r²SCAN predicts that In<sub>2</sub>TaAlB<sub>8</sub> (space group No. 191) has a DOS within ~0.4 eV of E<sub>F</sub> of 0.251 states/eV per atom.
r²SCAN predicts that NbAuAl (space group No. 63) has a DOS within ~0.4 eV of E<sub>F</sub> of 0.641 states/eV per atom.
r²SCAN+SOC predicts that BaSrRu<sub>4</sub>P<sub>4</sub> (space group No. 65) has a DOS within ~0.4 eV of E<sub>F</sub> of 0.336 states/eV per atom.
GGA-PBEsol gives Sc<sub>6</sub>Bi<sub>2</sub>SbS<sub>3</sub> (space group No. 12) a DOS within ~0.4 eV of E<sub>F</sub> of 0.537 states/eV per atom, an arithmetic mean of the Voigt and Reuss shear moduli of 44.09 GPa, a Young's modulus (Voigt–Reuss–Hill average) of 112.8 GPa, a largest normal-mode wavenumber at the simulation cell's Brillouin-zone center of 313.5 cm⁻¹, a Sc<sub>2</sub>BiS–Sc<sub>2</sub>SbS mixing energy (R-3m endmembers as reference) of 1.969 meV per atom and an isotropic Poisson ratio (VRH) of 0.279.
LDA predicts that Cu<sub>2</sub>NiSiSe<sub>4</sub> (space group No. 42) has a DOS within ~0.4 eV of E<sub>F</sub> of 0.645 states/eV per atom and a maximum site-projected spin moment of 0.000 μB.
r²SCAN predicts that Zr<sub>6</sub>AlGa<sub>2</sub>C<sub>3</sub> (space group No. 12) has a DOS within ~0.4 eV of E<sub>F</sub> of 0.347 states/eV per atom, a largest normal-mode wavenumber at the simulation cell's Brillouin-zone center of 578.6 cm⁻¹ and a Zr<sub>2</sub>GaC–Zr<sub>2</sub>AlC mixing energy (R-3m endmembers as reference) of 4.771 meV per atom.
r²SCAN predicts that BaAg<sub>2</sub>VS<sub>4</sub> (space group No. 23) has a DOS within ~0.4 eV of E<sub>F</sub> of 0.258 states/eV per atom, a spin polarization ratio near the Fermi energy of 91.68 % and a maximum site-projected spin moment of 1.026 μB.
r²SCAN predicts that La<sub>2</sub>Zr<sub>2</sub>BiPb (space group No. 74) has a DOS within ~0.4 eV of E<sub>F</sub> of 0.998 states/eV per atom, a largest normal-mode wavenumber at the simulation cell's Brillouin-zone center of 191.1 cm⁻¹ and a LaZrBi–LaZrPb mixing energy (P4/nmm endmembers as reference) of -4.393 meV per atom.
LDA predicts that BaMgPt<sub>2</sub>In (space group No. 22) has a DOS within ~0.4 eV of E<sub>F</sub> of 0.468 states/eV per atom.
LDA gives PdPtS<sub>4</sub> (space group No. 10) a DOS within ~0.4 eV of E<sub>F</sub> of 0.230 states/eV per atom.
HISS predicts that La<sub>2</sub>RhPtGa<sub>6</sub> (space group No. 38) has a DOS within ~0.4 eV of E<sub>F</sub> of 0.406 states/eV per atom and a LaPtGa<sub>3</sub>–LaRhGa<sub>3</sub> mixing energy (I4mm endmembers as reference) of 2.073 meV per atom.
HSE06 predicts that ScAu<sub>4</sub>Sn (space group No. 216) has a DOS within ~0.4 eV of E<sub>F</sub> of 0.435 states/eV per atom, a C11 of 114.8 GPa, a C12 of 117.2 GPa, a C44 of 31.42 GPa and a largest normal-mode wavenumber at the simulation cell's Brillouin-zone center of 218.5 cm⁻¹.
r²SCAN gives CoPd3Ni8 (space group C2/m) a DOS within ~0.4 eV of E<sub>F</sub> of 0.998 states/eV per atom, a spin polarization ratio near the Fermi energy of -71.27 %, a largest normal-mode wavenumber at the simulation cell's Brillouin-zone center of 286.4 cm⁻¹, a maximum site-projected spin moment of 2.108 μB and a CoNi<sub>2</sub>–PdNi<sub>2</sub> mixing energy (I4/mmm endmembers as reference) of 19.48 meV per atom.
LDA gives BaMgCdGe2 (space group F222) a DOS within ~0.4 eV of E<sub>F</sub> of 0.347 states/eV per atom and a largest normal-mode wavenumber at the simulation cell's Brillouin-zone center of 246.4 cm⁻¹.
HSE06 predicts that Hf<sub>5</sub>TiS<sub>6</sub> (space group No. 189) has a DOS within ~0.4 eV of E<sub>F</sub> of 0.088 states/eV per atom, an arithmetic mean of the Voigt and Reuss shear moduli of 106.0 GPa, a Young's modulus (Voigt–Reuss–Hill average) of 260.6 GPa, a largest normal-mode wavenumber at the simulation cell's Brillouin-zone center of 366.7 cm⁻¹, a TiS–HfS mixing energy (P-6m2 endmembers as reference) of 8.057 meV per atom and an isotropic Poisson ratio (VRH) of 0.229.
GGA-PBEsol gives orthorhombic ordered K0.25Rb0.75F2 (space group Immm) (remark: doubtful: the average over energy may be far from the value at the Fermi level itself, and can even change the other way) a DOS within ~0.4 eV of E<sub>F</sub> of 0.866 states/eV per atom.